DFT results

O-site F dopant in low-density a-InGaZnO4 (5.53 g/cc), oxygen site, original nearest neighbors: Ga 1.90 Å, In 2.25 Å, In 2.25 Å, In 2.32 Å
functional: DD-PBE0
remark: a learned potential made the glass; not checked against measurements; one site in one model
reaction energy for filling the oxygen vacancy with ½F2 (charge state 0 → +1, Fermi level at the CBM, negative if favorable): -2.79 eV
reaction energy for filling the oxygen vacancy with ½F2 (charge state +2 → +1, Fermi level at the CBM, negative if favorable): -4.43 eV

AlMe3 adsorbed on α-cristobalite SiO2(101) with 4.9 Si-CH3 per nm², coverage 0.61 per nm², intact
functional: CCSD(T)-corrected RPA+rSE//r2SCAN+rVV10
remark: not checked against measurements; counts from the monomer, though the vapour can be largely dimers
adsorption energy, defined as E(adsorbate/surface) − E(surface) − E(free adsorbate): -0.37 eV